GeSe (germanium monoselenide) [R-3m, rhombohedral], freestanding sheet, 4 layers
functional: r2SCAN+rVV10
hole effective mass mh* harmonically averaged over directions: 0.424 m_e

SrNaAs [F-43m, cubic], neutral Na vacancy (V_Na), 24-atom cell, from the pure elements
functional: SevenNet-0 (machine-learned potential)
ΔEf: 1.01 eV

CuScY [P31m, trigonal]
functional: r2SCAN+D3(BJ)
D(E) averaged from about 0.4 eV below to about 0.4 eV above EF: 0.690 states/eV per atom

Cu7Ag(110) slab [P4/mmm, tetragonal], 3.7 Å film
functional: DFT-LDA
D(E) averaged from about 0.2 eV below to about 0.2 eV above EF: 0.293 states/eV per atom

Ir2Fe25 [Immm, orthorhombic], close pair
functional: DFT (PBEsol)
remark: doubtful
D(E) averaged from about 0.4 eV below to about 0.4 eV above EF: 1.387 states/eV per atom
near-EF spin polarization: -0.51 %
cell spin magnetic moment: 4.284 μ_B
largest atomic spin magnetic moment: 1.634 μ_B

AuMg3N [Pm-3m, cubic], Se substituting for N (Se_N), 1 in 8
functional: TASK
D(E) averaged from about 0.4 eV below to about 0.4 eV above EF: 0.283 states/eV per atom

Pd3Co3FeMn [C2/m, monoclinic]
functional: MACE-MPA-0 (machine-learned potential)
volume per atom: 13.3 Å3/atom

InKP2S7 [C2, monoclinic], Si substituting for P (Si_P), 1 in 6
functional: DFT (r2SCAN)
energy of substitution: -0.08 eV